Computed values

- La2Cu5Ga (space group Cmcm, no. 63): r²SCAN σ_abs/V for a small spherical nanoparticle in water at λ = 400–700 nm 21 μm²/μm³, σ_abs/V for a small spherical nanoparticle in water at λ = 700–1350 nm 4.5 μm²/μm³
- TaRhPd (space group I4mm, no. 107): r²SCAN σ_abs/V for a small spherical nanoparticle in water at λ = 400–700 nm 6.2 μm²/μm³, σ_abs/V for a small spherical nanoparticle in water at λ = 700–1350 nm 5.0 μm²/μm³
- Y4PdGa12 (space group Im-3m, no. 229): r²SCAN σ_abs/V for a small spherical nanoparticle in water at λ = 400–700 nm 11 μm²/μm³, σ_abs/V for a small spherical nanoparticle in water at λ = 700–1350 nm 3.6 μm²/μm³
- Y4CuAg2Al (space group R-3m): r²SCAN σ_abs/V for a small spherical nanoparticle in water at λ = 400–700 nm 21 μm²/μm³, σ_abs/V for a small spherical nanoparticle in water at λ = 700–1350 nm 8.9 μm²/μm³
- Ru4Rh3Pt2 (space group C2/m, no. 12): r²SCAN σ_abs/V for a small spherical nanoparticle in water at λ = 400–700 nm 5.9 μm²/μm³, σ_abs/V for a small spherical nanoparticle in water at λ = 700–1350 nm 1.5 μm²/μm³
- BiSc3Te2 (space group I4/mmm, no. 139): r2SCAN+rVV10 σ_abs/V for a small spherical nanoparticle in water at λ = 400–700 nm 14 μm²/μm³, σ_abs/V for a small spherical nanoparticle in water at λ = 700–1350 nm 14 μm²/μm³
- Zr6Ir7Ga16 (space group Fm-3m, no. 225): r²SCAN σ_abs/V for a small spherical nanoparticle in water at λ = 400–700 nm 13 μm²/μm³, σ_abs/V for a small spherical nanoparticle in water at λ = 700–1350 nm 5.9 μm²/μm³
- LaZr2Zn (space group P4mm, no. 99): r²SCAN σ_abs/V for a small spherical nanoparticle in water at λ = 400–700 nm 16 μm²/μm³, σ_abs/V for a small spherical nanoparticle in water at λ = 700–1350 nm 3.8 μm²/μm³
- TiNi9Zn2 (space group P4/mmm, no. 123): r²SCAN σ_abs/V for a small spherical nanoparticle in water at λ = 400–700 nm 13 μm²/μm³, σ_abs/V for a small spherical nanoparticle in water at λ = 700–1350 nm 2.7 μm²/μm³
- AcOs2Si2 (space group I4/mmm): r²SCAN σ_abs/V for a small spherical nanoparticle in water at λ = 400–700 nm 14 μm²/μm³, σ_abs/V for a small spherical nanoparticle in water at λ = 700–1350 nm 9.0 μm²/μm³
- Pt2AgAu (space group P4mm, no. 99): r²SCAN σ_abs/V for a small spherical nanoparticle in water at λ = 400–700 nm 17 μm²/μm³, σ_abs/V for a small spherical nanoparticle in water at λ = 700–1350 nm 3.5 μm²/μm³
- Pd3Ag4Au2 (space group C2/m): r²SCAN σ_abs/V for a small spherical nanoparticle in water at λ = 400–700 nm 22 μm²/μm³, σ_abs/V for a small spherical nanoparticle in water at λ = 700–1350 nm 5.4 μm²/μm³
- Ru5GaAl6 (space group Immm, no. 71): r²SCAN σ_abs/V for a small spherical nanoparticle in water at λ = 400–700 nm 16 μm²/μm³, σ_abs/V for a small spherical nanoparticle in water at λ = 700–1350 nm 4.7 μm²/μm³
- La2RuCu (space group Fm-3m, no. 225): r²SCAN σ_abs/V for a small spherical nanoparticle in water at λ = 400–700 nm 13 μm²/μm³, σ_abs/V for a small spherical nanoparticle in water at λ = 700–1350 nm 4.9 μm²/μm³
- CaIn3Sn (space group Cmcm): r²SCAN σ_abs/V for a small spherical nanoparticle in water at λ = 400–700 nm 9.0 μm²/μm³, σ_abs/V for a small spherical nanoparticle in water at λ = 700–1350 nm 2.8 μm²/μm³
- Pt3Ag (space group P4/mmm): r²SCAN σ_abs/V for a small spherical nanoparticle in water at λ = 400–700 nm 15 μm²/μm³, σ_abs/V for a small spherical nanoparticle in water at λ = 700–1350 nm 2.8 μm²/μm³
- Cu4SnSb (space group F-43m, no. 216): r²SCAN σ_abs/V for a small spherical nanoparticle in water at λ = 400–700 nm 10 μm²/μm³, σ_abs/V for a small spherical nanoparticle in water at λ = 700–1350 nm 3.9 μm²/μm³
- CaYNi2Ge4 (space group Amm2): r²SCAN σ_abs/V for a small spherical nanoparticle in water at λ = 400–700 nm 16 μm²/μm³, σ_abs/V for a small spherical nanoparticle in water at λ = 700–1350 nm 8.7 μm²/μm³
- CaZn4Ge2 (space group P2/m, no. 10): r²SCAN σ_abs/V for a small spherical nanoparticle in water at λ = 400–700 nm 7.9 μm²/μm³, σ_abs/V for a small spherical nanoparticle in water at λ = 700–1350 nm 6.4 μm²/μm³
- SrYAuSi3 (space group Fmmm, no. 69): r²SCAN σ_abs/V for a small spherical nanoparticle in water at λ = 400–700 nm 13 μm²/μm³, σ_abs/V for a small spherical nanoparticle in water at λ = 700–1350 nm 6.0 μm²/μm³
- ThRhSi3 (space group I4mm): r²SCAN σ_abs/V for a small spherical nanoparticle in water at λ = 400–700 nm 11 μm²/μm³, σ_abs/V for a small spherical nanoparticle in water at λ = 700–1350 nm 4.8 μm²/μm³
- CaAuInAl (space group C2/m, no. 12): r²SCAN σ_abs/V for a small spherical nanoparticle in water at λ = 400–700 nm 13 μm²/μm³, σ_abs/V for a small spherical nanoparticle in water at λ = 700–1350 nm 5.8 μm²/μm³
- Ba2Ag3Zn (space group Fmmm, no. 69): r²SCAN σ_abs/V for a small spherical nanoparticle in water at λ = 400–700 nm 36 μm²/μm³, σ_abs/V for a small spherical nanoparticle in water at λ = 700–1350 nm 7.2 μm²/μm³
- Ni3Rh4 (space group Immm): r²SCAN σ_abs/V for a small spherical nanoparticle in water at λ = 400–700 nm 9.1 μm²/μm³, σ_abs/V for a small spherical nanoparticle in water at λ = 700–1350 nm 2.4 μm²/μm³